DFT results

* FePtSi (Pnma), (210) surface: r2SCAN meta-GGA surface formation energy 1.46 J/m^2
* As2 Au2 La1 Na1 (Pnnm, #58), (201)-oriented surface: r2SCAN+rVV10 surface formation energy 0.89 J/m^2
* cubic Laves phase YCo2, (311)-oriented surface: r2SCAN meta-GGA surface formation energy 1.48 J/m^2
* Na1 P1 Sr1 (P4/nmm, #129), (111)-oriented surface: r2SCAN meta-GGA surface formation energy 0.61 J/m^2
* Co3CuBeSi3 (R3), (2-1-13) surface, no spin: r2SCAN meta-GGA surface formation energy 2.02 J/m^2
* ZnAt2 (P-3m1), (01-13) surface: r2SCAN meta-GGA surface formation energy 0.05 J/m^2
* Ag1 Al2 Ga1 (R-3m, #166), (01-12)-oriented surface: r2SCAN meta-GGA surface formation energy 0.81 J/m^2
* Ru4O9 (C2/c), (100) surface: r2SCAN meta-GGA surface formation energy 1.01 J/m^2
* B10 Be1 Mn8 O24 Si1 Te2 (P-4, #81), (101)-oriented surface: r2SCAN+U (remark: may be polar) surface formation energy 0.96 J/m^2
* α-As2Te3, (401)-oriented surface: r2SCAN+rVV10 surface formation energy 0.23 J/m^2
* Fe3 Li2 Si3 (P4/nmm, #129), (001)-oriented surface: r2SCAN meta-GGA surface formation energy 0.51 J/m^2
* C3 Fe1 Hf4 P2 (P21/m, #11), (001)-oriented surface: r2SCAN meta-GGA surface formation energy 1.69 J/m^2